DFT results

Within LDA on r2SCAN+rVV10 geometries, a free-standing (101) film of 6 cation layers cut from tetragonal (P42/nmc) ZrO2 (indexed on a 3.6 × 3.6 × 5.2 Å cell, bare, doped with 2 Lu for Zr and 1 O vacancy per 45 Å² cell, dopants in the middle layers) (remark: not checked against measurements; the doped film is only metastable) is found to have an E_sol(Lu), bixbyite Lu2O3 consumed, monoclinic ZrO2 released of -0.026 eV per Lu and an absolute change on doping in the vacuum-level difference between the two faces of 0.01 eV.
Within r2SCAN on r2SCAN+rVV10 geometries, an unsupported 6-cation-layer (001) slab cleaved from ferroelectric o-Hf0.5Zr0.5O2 (Pca21) (polar along c, Hf and Zr alternating plane by plane, 1×2 supercell, 2 OH⁻ added to the positive end and 2 H⁺ added to the negative end of the polarization, 2 Lu replacing Hf and 1 missing O per 53 Å² cell, dopants placed in the outermost cation layer at the negative end) (remark: not checked against measurements) is found to have an E_sol(Lu), bixbyite Lu2O3 consumed, monoclinic HfO2 released of -0.228 eV per Lu.
Within LDA on r2SCAN+rVV10 geometries, an unsupported 6-cation-layer (100) slab cleaved from ferroelectric o-HfO2 (Pca21) (polar c axis, 1×2 surface cell (51 Å²), unpassivated, 2 Lu_Hf + 1 V_O per cell, Lu in the surface cation layer) (remark: not checked against measurements; the doped film is only metastable) is found to have an E_sol(Lu), bixbyite Lu2O3 consumed, monoclinic HfO2 released of 0.005 eV per Lu and a doping-induced shift of the dopant-side vacuum level relative to the far-side vacuum level of -0.68 eV.